Computed values

r2SCAN+rVV10 predicts that HKRb$_{2}$Te (space group P4/mmm) has a volume of 33 Å³ per atom.

r²SCAN gives C$_{2}$SbSiTi$_{4}$ (space group P$\bar{6}$m2) a mean Bader basin volume (Ti) of 9.4 Å³, a mean Bader basin volume (Si) of 21.5 Å³, a mean Bader basin volume (C) of 13.5 Å³ and a mean Bader basin volume (Sb) of 24.9 Å³.